DFT results

[CCSD(T)-corrected RPA+rSE//r²SCAN+rVV10] H2O adsorbed on OH-terminated amorphous SiO2 (4.1 OH nm⁻²), coverage 0.69 × 10¹⁴ cm⁻², molecular state (remark: this method missed its lab check; one small patch, and a learned potential made the glass; the surface is metastable, as it has a lower form): adsorption energy E_ads (negative = exothermic) = -0.70 eV